DFT results

| Formula | Symmetry | System | Theory | Result |
|---|---|---|---|---|
| cubic perovskite barium bismuthate | - | - | DFT-r2SCAN | contrast of the reflectance between polarisations at 633 nm 0 points; mean ε2 of the transitions between bands from 800 to 2500 nm 0.0; mean absorption of a small sphere in water from 700 to 1350 nm 40.8 μm² per μm³; mean absorption of a small sphere in water from 400 to 700 nm 4.3 μm² per μm³ |
| GaTa4Te4Se4 | F-43m, #216 | - | DFT-r2SCAN | contrast of the reflectance between polarisations at 633 nm 0 points; mean ε2 of the transitions between bands from 800 to 2500 nm 4.24; mean absorption of a small sphere in water from 700 to 1350 nm 3.2 μm² per μm³; mean absorption of a small sphere in water from 400 to 700 nm 6.9 μm² per μm³ |
| Ti2NbO6 | P-31m | - | DFT-r2SCAN | contrast of the reflectance between polarisations at 633 nm 1 points; mean ε2 of the transitions between bands from 800 to 2500 nm 7.2; mean absorption of a small sphere in water from 700 to 1350 nm 14.8 μm² per μm³; mean absorption of a small sphere in water from 400 to 700 nm 0.6 μm² per μm³ |
| SrHf3N4 | R-3m, #166 | - | DFT-r2SCAN | contrast of the reflectance between polarisations at 633 nm 3 points; mean ε2 of the transitions between bands from 800 to 2500 nm 13.6; mean absorption of a small sphere in water from 700 to 1350 nm 5.3 μm² per μm³; mean absorption of a small sphere in water from 400 to 700 nm 39.8 μm² per μm³ |
| Y4SbSe3 | I4/mmm, #139 | wavelength: 633, thickness: 10 | DFT-PBEsol | contrast of the reflectance between polarisations at 633 nm 3 points; mean absorption of a small sphere in water from 400 to 700 nm 15.7 μm² per μm³; mean absorption of a small sphere in water from 700 to 1350 nm 22.7 μm² per μm³; mean ε2 of the transitions between bands from 800 to 2500 nm 3.9 |
| perovskite calcium iridate | - | - | DFT-r2SCAN | contrast of the reflectance between polarisations at 633 nm 1 points; mean ε2 of the transitions between bands from 800 to 2500 nm 6.9; mean absorption of a small sphere in water from 700 to 1350 nm 11.9 μm² per μm³; mean absorption of a small sphere in water from 400 to 700 nm 10.5 μm² per μm³ |
| Ga11S16 | P-4m2, #115 | - | DFT-r2SCAN | contrast of the reflectance between polarisations at 633 nm 0 points; mean ε2 of the transitions between bands from 800 to 2500 nm 0.5; mean absorption of a small sphere in water from 700 to 1350 nm 1.51 μm² per μm³; mean absorption of a small sphere in water from 400 to 700 nm 1.2 μm² per μm³ |
| MgAl5O8 | F-43m, #216 | - | DFT-r2SCAN | contrast of the reflectance between polarisations at 633 nm 0 points; redness a* less yellowness b* 11.3 |
| Zr4TiN5 | R-3m, #166 | - | DFT-r2SCAN | contrast of the reflectance between polarisations at 633 nm 1 points; mean ε2 of the transitions between bands from 800 to 2500 nm 10.4; mean absorption of a small sphere in water from 700 to 1350 nm 0.9 μm² per μm³; mean absorption of a small sphere in water from 400 to 700 nm 62.7 μm² per μm³ |
| ScHf2N3 | C2/m | - | r²SCAN+rVV10 | contrast of the reflectance between polarisations at 633 nm 1 points |
| Mg2Sn9O13 | C2/m | - | DFT-r2SCAN | contrast of the reflectance between polarisations at 633 nm 54 points; mean ε2 of the transitions between bands from 800 to 2500 nm 1.1; mean absorption of a small sphere in water from 700 to 1350 nm 4.3 μm² per μm³; mean absorption of a small sphere in water from 400 to 700 nm 22.8 μm² per μm³ |
| Sc2ZrN3 | C2/m, #12 | - | DFT-r2SCAN | contrast of the reflectance between polarisations at 633 nm 8 points; mean ε2 of the transitions between bands from 800 to 2500 nm 0.3; mean absorption of a small sphere in water from 700 to 1350 nm 33.89 μm² per μm³; mean absorption of a small sphere in water from 400 to 700 nm 11.1 μm² per μm³ |
| Cs6ScS4 | P63mc | - | r²SCAN+rVV10 | contrast of the reflectance between polarisations at 633 nm 3 points |
| hafnium ditelluride | P-3m1, #164 | - | DFT-r2SCAN | contrast of the reflectance between polarisations at 633 nm 34 points; mean ε2 of the transitions between bands from 800 to 2500 nm 11.1; mean absorption of a small sphere in water from 700 to 1350 nm 3.4 μm² per μm³; mean absorption of a small sphere in water from 400 to 700 nm 19.9 μm² per μm³ |
| K3Ta12O31 | Pm, #6 | - | DFT-r2SCAN | contrast of the reflectance between polarisations at 633 nm 1 points; mean ε2 of the transitions between bands from 800 to 2500 nm 0.0; mean absorption of a small sphere in water from 700 to 1350 nm 0.268 μm² per μm³; mean absorption of a small sphere in water from 400 to 700 nm 0.2 μm² per μm³ |
| Sr7Au5 | C2/m, #12 | - | r²SCAN+rVV10 | contrast of the reflectance between polarisations at 633 nm 8 points; mean ε2 of the transitions between bands from 800 to 2500 nm 29.6; mean absorption of a small sphere in water from 700 to 1350 nm 6.1 μm² per μm³; mean absorption of a small sphere in water from 400 to 700 nm 59.5 μm² per μm³ |